Compound & Case & Method & Remark & Relative energy of the final state (zero: separated neutral site and HF gas molecule) [eV] \\
\hline
normal Si-O bond in the near-interface region of the SiO₂/Si(001) stack & 0.7 Å into the amorphous SiO2 from interface 1, total charge 0, reaction: among the atoms of Si-O + HF, a step that breaks F-H and forms Si-F and O-H & r2SCAN+rVV10 & one path at one site in one model; not checked against measurements & 0.34 \\